{"compound": "PaCr4C4", "space_group": "I4/m", "method": "r2SCAN", "largest atomic moment [μB]": 1.30, "magnetisation [T]": 0.00, "size of the spin polarisation at Fermi level [%]": 0.00, "lead of parallel spins over the best other order [meV per magnetic atom]": -8}
{"compound": "AcRuO3", "space_group": "Pnma", "method": "r2SCAN+U", "largest atomic moment [μB]": 0.65, "magnetisation [T]": 0.00, "lead of parallel spins over the best other order [meV per magnetic atom]": -19}
{"compound": "KV₁₅F₄₈", "space_group": "P1̄, no. 2", "method": "r2SCAN+U", "remark": "the magnetic order is undecided", "largest atomic moment [μB]": 1.54, "magnetisation [T]": 0.37, "size of the spin polarisation at Fermi level [%]": 100, "lead of parallel spins over the best other order [meV per magnetic atom]": 0.0}
{"compound": "Ba₇Ca₈Cu(O₂)₁₆", "space_group": "P1, no. 1", "method": "PBE0", "remark": "the magnetic order is undecided", "largest atomic moment [μB]": 0.67, "magnetisation [T]": 0.02}
{"compound": "FeTi2O5", "space_group": "Cmcm", "method": "r2SCAN+U", "largest atomic moment [μB]": 3.40, "magnetisation [T]": 0.00, "lead of parallel spins over the best other order [meV per magnetic atom]": -13}
{"compound": "Ni₂Fe₃RhO₈", "space_group": "C2/m, no. 12", "method": "r2SCAN+U", "largest atomic moment [μB]": 3.95, "magnetisation [T]": 0.08, "lead of parallel spins over the best other order [meV per magnetic atom]": -172}
{"compound": "Fe₂GaTe", "space_group": "P6₃/mmc, no. 194", "method": "PBEsol", "remark": "the magnetic order is undecided", "largest atomic moment [μB]": 1.94, "magnetisation [T]": 0.00, "size of the spin polarisation at Fermi level [%]": 0.00, "lead of parallel spins over the best other order [meV per magnetic atom]": -1}
{"compound": "Fe₂(TeO₃)₃", "space_group": "P6₃/m, no. 176", "experiment": "Fe2(TeO3)3 (phase not stated): ordered moment 4.6 μB (for Fe, helical structure, plane normal along c, neutron diffraction)", "method": "r2SCAN", "largest atomic moment [μB]": 3.84, "magnetisation [T]": 0.00, "lead of parallel spins over the best other order [meV per magnetic atom]": -26}
{"compound": "Hf₃CoPt₂Sn₃", "space_group": "Imm2, no. 44", "method": "r2SCAN", "remark": "the magnetic order is undecided", "largest atomic moment [μB]": 0.74, "magnetisation [T]": 0.04, "size of the spin polarisation at Fermi level [%]": 61, "lead of parallel spins over the best other order [meV per magnetic atom]": 0.0}
{"compound": "Li₂GdSiO₃N", "space_group": "Cm, no. 8", "method": "r2SCAN", "remark": "the magnetic order is undecided", "largest atomic moment [μB]": 6.87, "magnetisation [T]": 0.00, "lead of parallel spins over the best other order [meV per magnetic atom]": 0.0}
{"compound": "Sc₂Hf₂ZrCoNi₄Sn₅", "space_group": "C2, no. 5", "method": "r2SCAN", "remark": "the magnetic order is undecided", "largest atomic moment [μB]": 1.61, "magnetisation [T]": 0.08, "size of the spin polarisation at Fermi level [%]": 11, "lead of parallel spins over the best other order [meV per magnetic atom]": -1}
{"compound": "Mn₂AuTe₆", "space_group": "P2₁/c, no. 14", "method": "r2SCAN", "largest atomic moment [μB]": 4.31, "magnetisation [T]": 0.00, "size of the spin polarisation at Fermi level [%]": 4, "lead of parallel spins over the best other order [meV per magnetic atom]": -33}
{"compound": "MnNi₁₂Ge₂Si₁₀", "space_group": "Pmmm, no. 47", "method": "r2SCAN", "largest atomic moment [μB]": 3.55, "magnetisation [T]": 0.00, "size of the spin polarisation at Fermi level [%]": 0.00, "lead of parallel spins over the best other order [meV per magnetic atom]": -39}
{"compound": "Ni₄TiGe₃O₁₂", "space_group": "R3̄, no. 148", "method": "r2SCAN", "largest atomic moment [μB]": 1.64, "magnetisation [T]": 0.00, "lead of parallel spins over the best other order [meV per magnetic atom]": -4}
{"compound": "NaCaGd₃Bi₂Te₂O₁₃", "space_group": "C2/m, no. 12", "method": "r2SCAN", "remark": "the magnetic order is undecided", "largest atomic moment [μB]": 6.87, "magnetisation [T]": 0.21, "lead of parallel spins over the best other order [meV per magnetic atom]": -2}
{"compound": "FeC₃", "space_group": "Immm, no. 71", "method": "r2SCAN", "remark": "the magnetic order is undecided", "largest atomic moment [μB]": 2.75, "magnetisation [T]": 0.83, "size of the spin polarisation at Fermi level [%]": 25, "lead of parallel spins over the best other order [meV per magnetic atom]": 0.0}